Computed values

CuAgAl2Te4 (copper silver aluminum telluride) (I-4, No. 82) / PBEsol / enthalpy of formation: -0.29 eV atom⁻¹
MgZr3N (Pm-3m) / PBEsol / enthalpy of formation: -0.83 eV atom⁻¹
PbLaKSeTe2 (Cmcm) / MACE-MPA-0 (machine-learned potential) / enthalpy of formation: -1.07 eV atom⁻¹
WSnPtS6 (tungsten tin platinum sulfide) (Cm, No. 8) / r2SCAN+rVV10 / enthalpy of formation: -0.50 eV atom⁻¹
Mg-Pd-Sn compound Mg2Pd3Sn2 (R3m, No. 160) / OFR2 / enthalpy of formation: -0.62 eV atom⁻¹
ScAgS2 (scandium silver sulfide) (R-3m, No. 166) / r2SCAN / enthalpy of formation: -1.44 eV atom⁻¹
Cu3InSb (copper indium antimonide) (P-6m2, No. 187) / r2SCAN / enthalpy of formation: 0.13 eV atom⁻¹
Mg3Pt2ZnSi2 (magnesium platinum zinc silicide) (P3m1, No. 156) / MS-PBEl / enthalpy of formation: -0.56 eV atom⁻¹
SrCdO2 (strontium cadmium oxide) (Pnma, No. 62) / LDA (remark: doubtful: it includes the strain energy of another functional's geometry) / enthalpy of formation: -2.17 eV atom⁻¹
Ba-Bi compound Ba2Bi3 (Immm, No. 71) / WC (remark: doubtful: it includes the strain energy of another functional's geometry) / enthalpy of formation: -0.82 eV atom⁻¹
hR24-tungsten triboride / HSE06 / enthalpy of formation: -0.31 eV atom⁻¹
Na2TeCl2Br4 (I4/m, No. 87) / HSE06 (remark: doubtful: it relaxed to a cell whose proportions differ from the given one's by over 8%) / enthalpy of formation: -1.02 eV atom⁻¹
CrAl4 (Im-3m) / SevenNet-0 (machine-learned potential) / enthalpy of formation: -0.12 eV atom⁻¹; vs measured: CrAl4 (ε): formation enthalpy -85.9 kJ/mol
CaMgSi2N4 (I-4, No. 82) / PBEsol / enthalpy of formation: -1.26 eV atom⁻¹
LaScInN3 (Imm2) / PBEsol / enthalpy of formation: -1.02 eV atom⁻¹
Mg2SeTe (P3m1) / r2SCAN / enthalpy of formation: -1.24 eV atom⁻¹